## monolayer of GeSe isostructural with SnS, at +4% biaxial strain, in a form that is relaxed from a start with the two planes slid opposite ways, and the metals close together between the chalcogens, on the polar form's lattice
LDA results
remark: not checked against measurements; the gap closes, so it's sensitive to the k-mesh
energy relative to the polar form: 146.98 meV per 4-atom cell

## one monolayer of SnGeTe₂ in the SnS structure type, oriented with Ge,Te above and Sn,Te below, paraelectric reference structure, own optimized lattice constants
PBEsol results
remark: not checked against measurements
energy relative to the polar form: 18.63 meV per 4-atom cell

## an SnS-type monolayer of PbGeSSe (Ge and S above, Pb and Se below), in a form with no polar shift, on its own relaxed lattice
PBEsol results
remark: not checked against measurements
energy relative to the polar form: 180.86 meV per 4-atom cell

## monolayer of SnSe isostructural with SnS, in a form that is relaxed from a start with the two planes slid opposite ways, and the metals close together between the chalcogens, on the polar form's lattice
r2SCAN+rVV10 results
remark: not checked against measurements
energy relative to the polar form: 221.90 meV per 4-atom cell